r2SCAN meta-GGA gives LuPd7 (space group No. 225) a ρ of 12.15 g/cm³, a ΔE vs. competing phases of 6 meV atom⁻¹, a cohesion energy of 4.59 eV per atom and a total density of states (TDOS) at E_F of 0.91 per eV per atom.
r2SCAN+rVV10 gives Pr2ZrS5 (space group Pnma) a ρ of 5.12 g/cm³ and a ΔE vs. competing phases of -64 meV atom⁻¹.
r2SCAN meta-GGA gives Nd3ZnAlO7 (space group P63) a ρ of 6.68 g/cm³ and a ΔE vs. competing phases of 66 meV atom⁻¹.
r2SCAN meta-GGA predicts that ZnMo2O4 (space group C2/c) has a ρ of 6.80 g/cm³, a ΔE vs. competing phases of 157 meV atom⁻¹ and a cohesion energy of 5.14 eV per atom.
r2SCAN+rVV10 predicts that Li3VO4 (space group I-42m) has a ρ of 2.72 g/cm³, a ΔE vs. competing phases of 17 meV atom⁻¹ and a cohesion energy of 5.21 eV per atom.
r2SCAN meta-GGA predicts that Heusler Pd2HfAl (space group Fm-3m) has a ρ of 10.67 g/cm³, a ΔE vs. competing phases of -2 meV atom⁻¹, a cohesion energy of 5.37 eV per atom and a total density of states (TDOS) at E_F of 0.55 per eV per atom.
r2SCAN meta-GGA gives NdGeTaO6 (space group No. 149) a ρ of 7.06 g/cm³.
revTPSS gives IrPt (space group No. 12) a ρ of 22.18 g/cm³ and a total density of states (TDOS) at E_F of 1.07 per eV per atom.
r2SCAN meta-GGA gives Ca5Ni6Rh6Ga7 (space group R-3m) a ρ of 7.07 g/cm³, a ΔE vs. competing phases of 43 meV atom⁻¹, a cohesion energy of 4.33 eV per atom and a total density of states (TDOS) at E_F of 0.51 per eV per atom.
r2SCAN meta-GGA gives LuPaO4 (space group P4/mmm) a ρ of 10.38 g/cm³, a ΔE vs. competing phases of -126 meV atom⁻¹ and a cohesion energy of 7.66 eV per atom.
r2SCAN meta-GGA predicts that Ba25SnF54 (space group No. 1) has a ρ of 4.75 g/cm³, a ΔE vs. competing phases of 33 meV atom⁻¹ and a cohesion energy of 5.34 eV per atom.
r2SCAN meta-GGA predicts that TiWCo6 (space group Fm-3m) has a ρ of 10.70 g/cm³, a ΔE vs. competing phases of 93 meV atom⁻¹, a cohesion energy of 5.14 eV per atom and a total density of states (TDOS) at E_F of 0.68 per eV per atom.